PBE+D3(BJ) gives ScNbPS2 (space group R3m, No. 160) a calculated band gap of 0.0 eV.
GGA-PBEsol predicts that tetragonal CsReO4 (space group I4_1/amd, No. 141) (remark: doubtful) has a hole mass (harmonic mean over directions) of 4.181 m_e.